Calculated properties

Si-I, yttrium interstitial defect, net magnetization 1 μB (q = +2), 2 μB (q = +1); DD-r2SCAN (remark: the spin is unsure; such barriers missed their lab check, and real ones can be far lower); nonradiative electron capture barrier in the Marcus approximation, charge state +2 before capture: 1.04 eV; Eb (Marcus), hole capture, q = +1: 0.92 eV
the reaction CH3NC(CH3)(O)NCH3* → CH3NC(CH3)O* + CH3N* on Ni(111); RPBE//rev-vdW-DF2 (remark: not checked against measurements); ΔEr (each adsorbed species calculated separately): -2.15 eV
bare W(110), dicarbonyl(methylcyclopentadienyl)(nitrosyl)molybdenum adsorbed on a full inhibitor layer of aniline (bound by aniline → C6H6N* + ½ H2; 2.0 per nm²), 1.48 nm² cell, gas at 10 Pa; transition-state theory on r2SCAN+rVV10 (remark: not checked against measurements; with estimated vibrations); log10 of the fractional coverage of physisorbed or chemisorbed intact molecules in equilibrium with the gas at 250 °C, not counting reactions: 0.0
amorphous In-Ga-Zn-O (In:Ga:Zn = 1:3:6), O atom (bonded to 1 Ga and 3 Zn at 1.84 to 2.35 Å), defect-free, melt-quenched sample 2; LAK on r2SCAN geometries (remark: such values missed their lab check; a learned potential made the glass; the sign means little, as η is near 1); oxygen-17 quadrupolar coupling C_Q: -2.44 MHz
hydrogen interstitial defect in a-Ga-Zn-O, Ga/Zn = 1/1, 0 charge state, H–Zn bond lengths 1.77 Å and 1.87 Å, shortest H···O distance 2.51 Å; r2SCAN (remark: a learned potential made the glass); Bader charge of H: -0.19 e
CH3C(CH)NCHCHNC(CH)CH3* → CH3C(CH)NCHCHN* + CH3CCH* on Al/Ni-terminated NiAl(110); rev-vdW-DF2; N-C bond length in the transition state (breaking bond): 1.96 Å; ν_imag of the transition state (magnitude, slab frozen): 369 cm⁻¹; q_Bader(ads) at the TS: -2.94 e; zero-point energy contribution to the forward activation barrier: -0.12 eV
cubic rocksalt (B1) GaN with 4.17% boron substitution on the cation sublattice, unstressed, disorder represented by a single Ga46B2N48 quasirandom cell; r2SCAN+rVV10 (remark: this method missed its lab check); total energy difference with respect to the wurtzite phase: 882.2 meV per formula unit
InGaZnO4 in a low-density amorphous state at 5.53 g/cm³, O atom (bonded to 2 In and 2 Zn at 1.97 to 2.41 Å), defect-free, melt-quenched sample 7; r2SCAN with semicore states (remark: such values missed their lab check; a learned potential made the glass); oxygen-17 quadrupolar coupling C_Q: -1.44 MHz
isolated O⁰–Ga⁰ atom pair, b = 0 trajectory on the lowest electronic state found, as a function of relative translational energy; scalar-relativistic PBE0 (remark: not checked against measurements); minimum interatomic separation R_min in a collision at 1000 eV: 0.3937 Å; minimum interatomic separation R_min in a collision at 3000 eV: 0.2505 Å
Ag segregated to the coincidence interface between Cu(001) and TiN(001), Γ = 1/0.83 atoms/nm², 13:9 interface supercell, twisted by 33.7°, TiN lattice strained 1.5% and 1.5%; r2SCAN (remark: not checked against measurements; an idealized interface, with no sites tried inside the TiN); E_seg^FS, solute from a bulk substitutional site in Cu to the TiN fracture surface (negative = binding): 1.06 eV
Ru in P63/mmc, no. 194, (1 1 -2 11) face, stepped surface with (0001) terraces, unreconstructed; LDA on rescaled PBEsol geometries (remark: not checked against measurements); WF: 4.95 eV
m-ZrO2, gallium substitutional on zirconium, in the q = -1 charge state; r2SCAN; smallest eigenvalue of the on-site force-constant matrix of Ga: 9.8 eV/Å²; on-site IFC of Ga (intermediate axis): 11.7 eV/Å²; on-site spring constant k_max of gallium in the direction of greatest stiffness: 15.3 eV/Å²
gas-phase dissociative ionization e⁻ + GaCl(NMe2) → Ga(NMe2) + Cl⁺ + 2 e⁻; PBE0-D3(BJ)//ωB97X-D3(BJ) (remark: not checked against measurements); thermochemical threshold Eth(0 K): 15.51 eV
polar orthorhombic (Pca21) Hf0.5Zr0.5O2 with Ge on 6.25% of the cation sites, (001) film at 0% biaxial strain, one quasi-random Hf15Zr15Ge2O64 cell, uniform polarization reversal through the tetragonal structure; r2SCAN (remark: the same calculation in r2SCAN+rVV10 missed its lab check; the tetragonal structure is distorted; real films switch at far lower fields); forward intrinsic coercive field (maximum-slope estimate from the switching path): 8.1 MV/cm; intrinsic coercive field from the maximum slope of the switching path, backward: 9.0 MV/cm
freestanding corundum-type Al2O3 (α phase, R-3c) nanosheet with (10-10) faces and a thickness of 12 cation layers, orientation given for a 4.8 × 4.8 × 13.0 Å bulk cell, each surface carrying 9 adsorbed H2O per 62 Å²; r2SCAN+rVV10 (remark: not checked against measurements); mean bond length in cation plane 1 from each surface, averaged over both sides: 1.893 Å; mean bond length in cation plane 2 from each surface, averaged over both sides: 1.890 Å; mean bond length in cation plane 3 from each surface, averaged over both sides: 1.901 Å; mean bond length in cation plane 4 from each surface, averaged over both sides: 1.898 Å; mean bond length in cation plane 5 from each surface, averaged over both sides: 1.899 Å; mean bond length in cation plane 6 from each surface, averaged over both sides: 1.898 Å
the gas-phase reaction P(tBu)3 → PH(tBu)2 + Me2C=CH2; CCSD(T)//PBE0-D3(BJ) (remark: not checked against measurements); ΔH(298 K) of reaction: 39.3 kJ mol⁻¹
gas-phase reaction SiCl3(CH2CH2CH3) + HOSiH2OSiH2OH → SiCl2(CH2CH2CH3)(OSiH2OSiH2OH) + HCl, second reactant: a molecular model of a pair of neighbouring silanols; surface modeled: silica; r2SCAN-D4//ωB97X-D3(BJ) (remark: not checked against measurements; a proton relay through the neighboring OH wasn't searched, and can be far lower; part of the path wasn't followed, so the barrier may be higher); Δ‡H at 298 K (singlet PES, referenced to separated reactants): 49.6 kJ mol⁻¹
clean Cu(111), I atom (bonded to Zr, and to 3 Cu of the surface; one of 2 alike) of intact adsorbed ZrI4, coverage 1.14 × 10¹⁴ cm⁻²; r2SCAN ΔSCF on r2SCAN+rVV10 geometries (remark: not checked against measurements); ΔBE(I 3d5/2) vs. I bonded to Zr in ZrI4(g) (adsorbate-free surface work function Φ added): -1.56 eV; I 3d5/2 BE shift, initial-state part (adsorbate-free surface WF added, reference: I bonded to Zr in gas-phase ZrI4): 0.77 eV; I 3d5/2 core-level shift minus its initial-state part, both relative to I bonded to Zr in gas-phase ZrI4 and with the adsorbate-free surface work function added: -2.33 eV
hydrolysis of the Si–Ge bond in the SiGe cluster model SiH2(OH)-GeH3 by H2O in aqueous solution, 3 additional explicit water molecules, pure water, associative mechanism; ωB97M-V/C-PCM//B3LYP-D4 (remark: this method missed its lab check; the change with temperature is unreliable; ωB97M-V's barriers for Ge and SiGe are far above those from measured etch rates); common logarithm of the transition-state theory (TST) rate per bond per second in pure water at 80 °C: -2.9; common logarithm of the transition-state theory (TST) rate per bond per second in pure water at 160 °C: -1.5
a-Si3N4 with 4.3 F/nm² and 4.3 NH/nm², reaction F* + MoCl5 → Cl* + MoFCl4, in-plane cell area 1.16 nm²; r2SCAN+rVV10 (remark: not checked against measurements; its edge-sharing tetrahedra may be unusually reactive; one patch of a glass that a learned potential made; the slab has a lower form); reaction energy from the separated reactants to the adsorbed products: -0.08 eV; ΔEr for non-interacting reactants going to non-interacting products: 0.48 eV; energy of desorption of the volatile product: 0.57 eV
zinc-blende Ge0.5Si0.5, lead substitutional on germanium, each chemical potential set to the energy per atom of the pure element; rev-vdW-DF2 with HSE06 band edges (remark: not checked against measurements); E_form (EF at midgap): 1.51 eV; favoured charge state with the Fermi energy at the middle of the band gap: 0.00 e
rutile (TiO2), aluminum substitutional on titanium, charge 0, spin 1/2, about C1 symmetry, nucleus: Ti with 6 O at 1.84 to 2.17 Å, 2.17 Å from the atom with the most spin; DD-PBE0 on HSE06 geometries; isotropic part of the ⁴⁷Ti hyperfine tensor: 2.34 MHz; titanium-47 axial hyperfine parameter b, defined by A∥ = a + 2b: -0.16 MHz; nuclear quadrupole coupling constant CQ of ⁴⁷Ti: -16.4 MHz; local spin population from Voronoi analysis: -0.020 electrons
HfO2 (amorphous) contacted on both sides by TiN(001), O atom (bonded to 3 Hf at 1.95 to 2.19 Å; 2.3 Å from the defect's centre; 3.9 Å into the amorphous HfO2 from the electrode's outer plane) at interstitial O (1.7 Å into the amorphous HfO2 from the electrode's outer plane) in a stack; LAK ΔSCF on r2SCAN geometries (remark: atoms' shifts narrowly missed their lab check; one small model of the interface; the stack has a lower, rebuilt form; includes a wider rearrangement of the stack; atoms move off their sites; the oxide's binding energies are probably too high); O 1s core-level binding energy referenced to EF and calibrated against one experimental peak: 530.74 eV
aqueous cleavage of the Si-O bond of SiF-O at a corner of the cage Si4O6, whose other corners bear H (a cluster model of SiO2) by HF2⁻, extra explicit waters: 3, etchant: 1 M, mechanism: associative, path: alternative to the lowest found; LC-ωPBE-D3(BJ)/SMD//B3LYP-D4 (remark: this method missed its lab check); free energy of activation ΔG_act (25 °C, max. rise from reactants or any prior minimum): 39.0 kJ mol⁻¹
H atom loss from gaseous CH2FCF3 to form CF3CHF, parent molecule: 1,1,1,2-tetrafluoroethane; PBE0-D3(BJ)//ωB97X-D3(BJ) (remark: not checked against measurements); dissociation energy at 0 K: 4.13 eV
Al(EtCp)I2 adsorbed on Al/Co-terminated CoAl(110); RPBE//rev-vdW-DF2 (remark: the same calculation in rev-vdW-DF2 missed its lab check; a bond is so stretched that an adsorbate may be little more than its pieces; some starts fell apart, so it may be short-lived); ΔE_ads (negative for stable adsorption): -1.69 eV; E_f (vs. Al(s), CH4(g), HI(g), H2(g)): 4.40 eV
hydrogen interstitial defect in a-In-Zn-O, In/Zn = 2/1, number of atoms: 168, sample index: 6; DD-PBE0 + transition-state theory with r2SCAN prefactors (remark: a learned potential made the glass; the activation energy is too high, to judge by measurements); activation energy of the defect diffusion coefficient, charge +1, 100–400 °C: 0.98 eV; log10 of the Arrhenius prefactor of the diffusivity in cm²/s for charge +1 between 100 and 400 °C: -2.0
F_O in a-HfO2 between platinum electrodes with (111) surfaces, 2.7 Å from the outermost atomic plane of the electrode at interface 1, coordinated by 2 Hf and 1 Pt, 9.9×10¹³ cm⁻²; r2SCAN (remark: one site in one model; not checked against measurements); formation energy with the electron reservoir at the electrode Fermi level and F2 and O2 molecules as the atomic reservoirs: -0.90 eV
the reaction Co(Me-amd)2(g) + 4 SiH2I2(g) → CoSi2(s) + 2 CH3NC(CH3)NCH2(g) + 2 SiI4(g) + 5 H2(g), Me-amd: N,N'-dimethylacetamidinate; ωB97M(2) with measured sublimation enthalpies and rev-vdW-DF2's formation energy of the solid (remark: the same calculation in ωB97M-V missed its lab check); reaction enthalpy at 298 K: -0.02 eV
intermediate in the aqueous cleavage of the Si-Ge bond of Si(GeH3)(OH)2-GeH3 (a cluster model of SiGe) by water (helped by HF), 3 further explicit waters, etchant at 1 mol/L, direct path with no adduct; at this point: with the bond broken and a new group on the center; B3LYP-D4/C-PCM; Si–Ge_LG distance (LG: leaving group): 4.353 Å
the aqueous equilibrium [Ca(H2O)8]²⁺ + C3H2O4²⁻ ⇌ [Ca(C3H2O4)(H2O)7] + H2O, ligand, in any protonation state: malonate; r2SCAN-D4/SMD//B3LYP-D4 with 12 explicit outer waters (remark: the same calculation in ωB97M-V/SMD missed its lab check; the method's mean absolute error on like measurements is 1.9 log units); log10 of the complex formation constant at 25 °C: 3.8
H-saturated 4H-SiC(0001) with single-bilayer steps, reaction H* + H* → H2(g) (recombinative desorption) at an atom of a step's edge and the lower terrace's nearest (C-H and Si-H), in-plane supercell area 2.62 nm²; r2SCAN+rVV10; R(H-H) in the transition-state geometry, new bond: 0.77 Å; transition-state interatomic distance of the C–H bond broken in the reaction: 2.28 Å; transition-state interatomic distance of the Si–H bond broken in the reaction: 2.50 Å; νi(TS), lower bound: 450 cm⁻¹